DFT results

Calculations on Au2 C2 Pt2 Ti3 in R3̄m with r2SCAN yield a bulk modulus K of 190 GPa.
Calculations on B1 C1 Re2 in P3̄m1 with r2SCAN yield a bulk modulus K of 403 GPa.
With r2SCAN, we obtain for Mg2Hf3N2 in R-3m a bulk modulus K of 116 GPa.
Calculations on Li2Y14IrO14I19 in P-1 with r2SCAN yield a bulk modulus K of 31 GPa.
Calculations on Cd1 Cu8 Mg7 P8 in P4̄m2 with r2SCAN yield a bulk modulus K of 87 GPa.
Calculations on Ba4ZnO5 in Imm2 with r2SCAN yield a bulk modulus K of 76 GPa.
Calculations on Er6 Ir1 Rb7 S14 in R3̄ with r2SCAN yield a bulk modulus K of 50 GPa.
With r2SCAN, we obtain for AlVO3 in R3c a bulk modulus K of 235 GPa.
Calculations on Li4 Mg1 N6 Zr3 in R3̄m with r2SCAN yield a bulk modulus K of 154 GPa.
Calculations on Ge2 Nd2 O7 in Fd3̄m with r2SCAN+rVV10 yield a bulk modulus K of 207 GPa.
Calculations on K1 Te4 in P2₁/c with r2SCAN+rVV10 yield a bulk modulus K of 18 GPa.
Calculations on F4 S3 Zn5 in C222₁ with r2SCAN+rVV10 yield a bulk modulus K of 93 GPa.
Calculations on AlTi4Ge2AsO16 in Pmma with r2SCAN+rVV10 yield a bulk modulus K of 236 GPa.
With r2SCAN+U+rVV10, we obtain for F8 O1 V2 in C2/c a bulk modulus K of 26 GPa.
With r2SCAN, we obtain for ordered Mg₀.₅Zn₀.₅P₂ in P2₁/c a bulk modulus K of 65 GPa.
Calculations on Fe5 In1 Mn1 Sc1 Sn5 in Cmmm with r2SCAN yield a bulk modulus K of 102 GPa.
Calculations on LaI2Cl in I4/m with r2SCAN+rVV10 yield a bulk modulus K of 25 GPa.
With r2SCAN+rVV10, we obtain for ordered Mg₀.₅Hg₀.₅Te in I4̄2d a bulk modulus K of 40 GPa.
With r2SCAN, we obtain for Cs1 I3 Li2 in Cmcm a bulk modulus K of 13 GPa.
With r2SCAN, we obtain for Hf2ZrO6 in Pca21 a bulk modulus K of 216 GPa.
Calculations on As1 Ni2 Sn1 in Pbcm with r2SCAN+rVV10 yield a bulk modulus K of 143 GPa.
With r2SCAN+rVV10, we obtain for Ac1 As1 Se4 Sr4 in P2₁/m a bulk modulus K of 50 GPa.
With r2SCAN+rVV10, we obtain for Pb(SO4)F2 in P21/c a bulk modulus K of 43 GPa.
With r2SCAN, we obtain for Fe3 Ni1 in Cmmm a bulk modulus K of 182 GPa.